{"compound": "Si2CGe", "space_group": "P3m1", "method": "optB88-vdW", "electronic density of states near the Fermi level (within about 0.4 eV) [states/eV per atom]": 0.172}
{"compound": "Ag", "space_group": "Fm-3m", "system": "neutral Ag vacancy, 27-atom cell, from the pure elements", "method": "DFT-PBEsol", "defect formation enthalpy ΔH_f [eV]": 0.87, "expt.": "Ag (Fm-3m): vacancy formation energy = 1.1 eV (average of experimental values)"}
{"compound": "ZrHfSe3Te", "space_group": "P3m1, trigonal", "system": "neutral hafnium vacancy (V_{Hf}), 24-atom supercell, elemental reference states", "method": "vdW-DF-C09", "remark": "doubtful: it includes the strain energy of another functional's geometry", "defect formation enthalpy ΔH_f [eV]": 5.00}
{"compound": "CoAs", "space_group": "Pnma", "system": "(010) surface, 7.0 Å film", "method": "DFT-PBE", "net magnetic moment μ [μB per atom]": 0.08}
{"compound": "Hf4ZrN5", "space_group": "I4/m", "method": "DFT-PBEsol", "electronic density of states near the Fermi level (within about 0.4 eV) [states/eV per atom]": 0.306}
{"compound": "Al5Ga3Sb3As5", "space_group": "Cm, monoclinic", "method": "DFT (r2SCAN)", "hole conductivity effective mass (directional harmonic mean) [mₑ]": 0.178, "ΔE_mix vs. Cm Ga3Al5Sb8 and Cm Ga3Al5As8 [meV atom⁻¹]": 39.06}
{"compound": "SnTiBa2O6", "space_group": "P4mm, tetragonal", "method": "rigid-ion Morse (force field)", "remark": "doubtful", "mean atomic volume [Å³ per atom]": 13.4}
{"compound": "Mg2Ge", "system": "(111) thin film, thickness ~11 Å, Be replacing the outermost Mg atoms", "method": "DFT-PBEsol", "computed minimum vertical band gap [eV]": 0.639}
{"compound": "ordered Mg0.5Zn0.5O", "space_group": "C2/m, monoclinic", "system": "(010)-oriented surface, slab thickness = 4.5 Å", "method": "DFT (r2SCAN)", "E_vac − E_VBM [eV]": 4.54}
{"compound": "L11 CuNi", "system": "(10-10)-oriented surface, slab thickness = 5.7 Å", "method": "vdW-DF-C09", "electronic density of states near the Fermi level (within about 0.2 eV) [states/eV per atom]": 1.348}
{"compound": "ordered Ta0.5Nb0.5C", "space_group": "P-6m2, hexagonal", "method": "LDA (VWN)", "electronic density of states near the Fermi level (within about 0.4 eV) [states/eV per atom]": 0.753}
{"compound": "CrSiTe3", "space_group": "R-3, rhombohedral", "system": "2D sheet, 2 layers thick", "method": "rVV10", "largest local spin magnetic moment μ_spin [μB]": 3.003}